Calculated properties

r2SCAN+rVV10 predicts that wurtzite BeO doped with 16.7% Zn on the cation sites (stress-free, one quasi-random Be40Zn8O48 cell) has a density of 3.787 g/cc, an effective polar phonon frequency perpendicular to c of 645 1/cm and an effective frequency of polar phonons polarized along c of 607 1/cm.
RPBE//rev-vdW-DF2 predicts that rhombohedral Al4C3 [No. 166] (remark: not checked against measurements) has a Gibbs energy of formation, harmonic approximation, 200 °C of -0.069 eV per atom, a Gibbs energy of formation, harmonic approximation, 300 °C of -0.064 eV per atom and a Gibbs energy of formation, harmonic approximation, 400 °C of -0.059 eV per atom.
DD-r2SCAN predicts that the point defect Al(C) in 4H-SiC (in its lowest form at each charge) (remark: the same atoms are lower as another defect; not checked against measurements) has a defect relaxation volume in charge state -1 at EF = E_VBM of 20.0 Å^3, a relaxation volume in charge state -1 with the Fermi level at the conduction band minimum of 19.6 Å^3, a formation energy shift per percent of tensile biaxial (001) strain, q = -1, at EF = EV of -488 meV/% and a linear coefficient of E_f(ε) for uniaxial stress in the [100] direction, ε > 0 in tension, charge state -1, εF at the VBM of -195 meV/%.
rev-vdW-DF2 predicts that the decomposition CH3CCH* → CH3CC* + H* over Si-terminated IrSi(011), indexed with b < a < c (remark: this method missed its lab check) has an activation energy from the adsorbed reactant of 1.20 eV and a transition-state level on the energy profile, with the gas-phase reactant as zero of -0.95 eV.
HISS predicts that the point defect N(i) in monoclinic InGaZnO4 [No. 10] (with its cations ordered, net spin 1 μB at charge +2 and 2 μB at charge +1, in a metastable form at charge +2) (remark: one charge is never the lowest (negative U); the carrier changes its orbital on the way; such barriers missed their lab check, and real ones can be far lower) has an activation barrier for capture of a hole at charge +1, Marcus model of 0.08 eV.
a collision-limit estimate on CCSD(T)//PBE0-D3(BJ) predicts that the gas-phase reaction SiEt2 → SiEt + Et (remark: not checked against measurements) has an upper-limit estimate of log10(k∞ / s⁻¹) at T = 200 °C of -12.5, an upper-limit estimate of log10(k∞ / s⁻¹) at T = 300 °C of -6.8 and an upper-limit estimate of log10(k∞ / s⁻¹) at T = 400 °C of -2.9.
harmonic transition-state theory on optB88-vdW//rev-vdW-DF2 gives the surface reaction CH3CH2CH2CH2_ads → CH3CH2CH2CH_ads + H_ads on single-crystal Ru(10-15) (remark: the same calculation in rev-vdW-DF2 missed its lab check on barriers) a 200 °C forward rate constant, log10(k/s⁻¹) of 8.6, a 300 °C forward rate constant, log10(k/s⁻¹) of 9.4, a 400 °C forward rate constant, log10(k/s⁻¹) of 9.9 and a log10(k_rev/s⁻¹) at 300 °C, per site at unit coverages of 7.2.
PBE0-D3(BJ)//ωB97X-D3(BJ) predicts that the gas-phase EI fragmentation pathway RuF4 + e⁻ → RuF3 + F⁺ + 2e⁻ (remark: not checked against measurements) has a reaction threshold energy from thermochemistry at 0 K of 20.89 eV.
ωB97X-D3(BJ) predicts that the gas-phase protolysis Rh(C2H4)2Cp + HCOOH → Rh(C2H4)2(HCOO) + CpH has an activation entropy at 298 K and 1 bar relative to the separated reactants on the singlet surface of -186.1 J/(mol K) and a change in zero-point energy on going from the free reactants to the singlet transition state of -9.9 kJ/mol.
r2SCAN predicts that a vacant O lattice site in monoclinic HfO2 [No. 14] (threefold O site, neutral) (remark: a lower structure may have been missed; this charge state may not be the stable one) has a shortest vacancy–Hf distance of 1.97 Å, a distance of the 2nd closest Hf atom from the vacancy site of 2.01 Å, a distance from the vacancy to the 3rd nearest Hf atom of 2.13 Å, a shortest vacancy–O distance of 2.46 Å and a distance of the 2nd closest O atom from the vacancy site of 2.52 Å.
scalar-relativistic MP2 predicts that an isolated neutral H–Zr atom pair (lowest electronic state found, relative to the separate atoms) (remark: not checked against measurements) has a pair potential V(r) at r = 0.05 Å of 7663.7 eV, a pair potential V(r) at r = 0.07 Å of 4800.5 eV, a pair potential V(r) at r = 0.1 Å of 2816.0 eV, a pair potential V(r) at r = 0.125 Å of 1958.7 eV, a pair potential V(r) at r = 0.15 Å of 1423.0 eV and a pair potential V(r) at r = 0.2 Å of 825.0 eV.
PBE0-D3(BJ)//ωB97X-D3(BJ) gives the gas-phase dissociative electron attachment e⁻ + GeCl3(NEtMe) → GeCl2(NEtMe)⁻ + Cl (remark: not checked against measurements) a reaction threshold energy from thermochemistry at 0 K of 0.81 eV.